Simulation summary

- TiTa2Si6 (C222): DFT (r2SCAN) DOS within ~0.2 eV of EF 0.220 states/eV per atom
- IrCuAl4 (P4/mmm): DFT (PBEsol) DOS within ~0.2 eV of EF 0.420 states/eV per atom
- Cd4As2S (P3m1): DFT (LDA) DOS within ~0.2 eV of EF 0.094 states/eV per atom
- Nb2TaN3 (P-6m2), (0001) biaxial strain, ε = +0.75%: LAK DOS within ~0.2 eV of EF 0.044 states/eV per atom
- BiAuSeTe (R3m): PW91 (remark: doubtful) DOS within ~0.2 eV of EF 0.033 states/eV per atom
- AgLiH2O2 (Pm), at 16 GPa: DFT (PBEsol) DOS within ~0.2 eV of EF 0.013 states/eV per atom
- InAg2 (Amm2): vdW-DF DOS within ~0.2 eV of EF 0.321 states/eV per atom
- Mn4WVCr2 (R-3m), (0001) biaxial strain, ε = +0.75%: revPBE DOS within ~0.2 eV of EF 1.315 states/eV per atom